Simulation summary

1. β-Si3N4(0001) covered with NH2 (6.0 nm⁻²) and NH (6.0 nm⁻²), one impact of a neutral 50 eV Ar atom, incident along the normal, on a line that passes 1.55 Å from H 0.1 Å above the top and 0.40 Å from H 0.8 Å below the top, slab at 0 K: r2SCAN molecular dynamics (remark: not checked against measurements; a longer run might end differently; one trajectory, not a mean) number of substrate bonds left broken 0.00
2. α-quartz SiO2(0001) with 9.7 geminal silanols per nm², one impact of a neutral 25 eV Ar atom, incident along the normal, aimed at a point 0.1 Å from the highest Si atom, on a line that passes 1.36 Å from O at the top and 1.42 Å from O 0.2 Å below the top, slab at 0 K: r2SCAN molecular dynamics (remark: not checked against measurements; a longer run might end differently; one trajectory, not a mean) number of substrate bonds left broken 0.00
3. Si(111):H (one H per top Si atom) after exchange of 7.8 H per nm² for F, one impact of a neutral 25 eV Ar atom, 0° incidence (along the normal), aimed 0.1 Å from the top Si atom, passing an F 1.6 Å above the top at 0.10 Å and an Si at the top at 0.10 Å, slab temperature 0 K: r2SCAN molecular dynamics (remark: not checked against measurements; one trajectory, not a mean) number of the slab's bonds left broken between the atoms that remain, after relaxing 5, number of bonds created between the surviving slab atoms after relaxation 8
4. bare MgO(100), one impact of a neutral 35 eV Ar atom, incident along the normal, aimed at a point 0.1 Å from the highest Mg atom, on a line that passes 0.10 Å from Mg at the top and 0.09 Å from O 2.1 Å below the top, slab at 0 K: r2SCAN molecular dynamics (remark: not checked against measurements; one trajectory, not a mean) number of substrate bonds left broken 0.00